{"formula": "single Ni atom on freestanding pristine monolayer PtSe2 in the 1T phase", "xc": "r2SCAN+rVV10", "remark": "this method missed its lab check; may not be converged", "ETS (through-sheet penetration, free atom = 0) [eV]": -1.47, "transition-state energy of through-layer migration, bulk nickel as reference [eV]": 3.38}
{"formula": "isolated P atom on suspended monolayer h-BN with one B monovacancy", "xc": "RPBE-D3(0) on r2SCAN+rVV10 geometries", "remark": "r2SCAN+rVV10 missed the one such barrier measured; partly strain, at r2SCAN+rVV10's lattice constant", "relative energy ΔE at the permeation TS (vs. free atom) [eV]": -5.76, "energy relative to an adatom on the pristine sheet (at the transition state for passing through) [eV]": -5.62}
{"formula": "single Fe atom on free-standing graphene with a six-atom vacancy (one ring removed) whose 6 edge atoms are each terminated by one F", "xc": "rev-vdW-DF2 on r2SCAN+rVV10 geometries", "remark": "the same calculation in r2SCAN+rVV10 missed its lab check", "ETS (through-sheet penetration, free atom = 0) [eV]": -0.34, "transition-state energy for passing through the sheet, relative to an adatom on the pristine sheet [eV]": 0.20}
{"formula": "single Hf atom on free-standing monolayer 1H-MoS2 with one S of the top layer substituted by O", "xc": "HSE06+rVV10 on r2SCAN+rVV10 geometries", "remark": "the same calculation in r2SCAN+rVV10 missed its lab check", "ETS (through-sheet penetration, free atom = 0) [eV]": -2.45, "transition-state energy for passing through the sheet, relative to an adatom on the pristine sheet [eV]": 0.19}
{"formula": "single In atom on freestanding pristine monolayer ZrS2 in the 1T phase", "xc": "rev-vdW-DF2 on r2SCAN+rVV10 geometries", "remark": "the same calculation in r2SCAN+rVV10 missed its lab check; may not be converged", "ETS (through-sheet penetration, free atom = 0) [eV]": 2.44}
{"formula": "single Li atom on freestanding 1T-ZrS2 monolayer with two S vacancies at nearest sites on opposite faces", "xc": "r2SCAN+rVV10", "remark": "this method missed its lab check; the empty opening is metastable", "ETS (through-sheet penetration, free atom = 0) [eV]": -1.07, "transition-state energy of through-layer migration, bulk lithium as reference [eV]": 0.55, "transition-state energy for passing through the sheet, relative to an adatom on the pristine sheet [eV]": 1.99}
{"formula": "single Ni atom on free-standing monolayer 1H-MoSe2 with one Se of the top layer substituted by O", "xc": "rev-vdW-DF2 on r2SCAN+rVV10 geometries", "remark": "the same calculation in r2SCAN+rVV10 missed its lab check; the path crosses beside the opening", "ETS (through-sheet penetration, free atom = 0) [eV]": -1.78, "transition-state energy for passing through the sheet, relative to an adatom on the pristine sheet [eV]": 1.23}
{"formula": "lone yttrium adatom on suspended monolayer graphene with a single C vacancy whose 3 bordering atoms are all nitrogen substitutionals", "xc": "HSE06+rVV10 on r2SCAN+rVV10 geometries", "remark": "the same calculation in r2SCAN+rVV10 missed its lab check; the highest hop lies on one face, not in the crossing", "ETS (through-sheet penetration, free atom = 0) [eV]": -2.90, "transition-state energy for passing through the sheet, relative to an adatom on the pristine sheet [eV]": -1.20}
{"formula": "one Sn atom on free-standing graphene with a six-atom hole (one ring) whose 6 rim atoms each carry one F", "xc": "RPBE on r2SCAN+rVV10 geometries", "remark": "the same calculation in r2SCAN+rVV10 missed its lab check; the highest hop lies on one face, not in the crossing", "ETS (through-sheet penetration, free atom = 0) [eV]": 0.69, "transition-state energy for passing through the sheet, relative to an adatom on the pristine sheet [eV]": 0.66}
{"formula": "single Pt atom on free-standing ML 1H-WSe2 with one empty Se column", "xc": "r2SCAN+rVV10", "remark": "this method missed its lab check; the saddle is unconfirmed", "ETS (through-sheet penetration, free atom = 0) [eV]": -3.59, "transition-state energy of through-layer migration, bulk platinum as reference [eV]": 2.52, "transition-state energy for passing through the sheet, relative to an adatom on the pristine sheet [eV]": -0.91}
{"formula": "one Zr atom on suspended single-layer h-BN with a double vacancy", "xc": "HSE06+rVV10 on r2SCAN+rVV10 geometries", "remark": "the same calculation in r2SCAN+rVV10 missed its lab check; an electronic state is unsure", "ETS (through-sheet penetration, free atom = 0) [eV]": -8.15, "transition-state energy for passing through the sheet, relative to an adatom on the pristine sheet [eV]": -7.04}
{"formula": "one Li atom on free-standing pristine monolayer 1T-HfS2", "xc": "HSE06+rVV10 on r2SCAN+rVV10 geometries", "remark": "the same calculation in r2SCAN+rVV10 missed its lab check; may not be converged", "ETS (through-sheet penetration, free atom = 0) [eV]": 1.22}
{"formula": "one tungsten atom on an unsupported InSe monolayer with one selenium vacancy on the upper side", "xc": "HSE06+rVV10 on r2SCAN+rVV10 geometries", "remark": "the same calculation in r2SCAN+rVV10 missed its lab check; may not be converged; the highest hop lies on one face, not in the crossing", "ETS (through-sheet penetration, free atom = 0) [eV]": -1.64, "transition-state energy for passing through the sheet, relative to an adatom on the pristine sheet [eV]": -0.42}
{"formula": "single Ni atom on free-standing monolayer 1H-WSe2 with one Se of the top layer substituted by O", "xc": "HSE06+rVV10 on r2SCAN+rVV10 geometries", "remark": "the same calculation in r2SCAN+rVV10 missed its lab check", "ETS (through-sheet penetration, free atom = 0) [eV]": 0.65, "transition-state energy for passing through the sheet, relative to an adatom on the pristine sheet [eV]": 2.43}
{"formula": "single K atom on freestanding pristine monolayer HfSe2 in the 1T phase", "xc": "HSE06+rVV10 on r2SCAN+rVV10 geometries", "remark": "the same calculation in r2SCAN+rVV10 missed its lab check; may not be converged", "ETS (through-sheet penetration, free atom = 0) [eV]": 3.84}
{"formula": "one V atom on free-standing monolayer 1H-TaS2 with one S vacancy in the upper face", "xc": "RPBE on rev-vdW-DF2 geometries", "remark": "the same calculation in r2SCAN+rVV10 missed its lab check", "ETS (through-sheet penetration, free atom = 0) [eV]": -2.00, "transition-state energy for passing through the sheet, relative to an adatom on the pristine sheet [eV]": 2.63}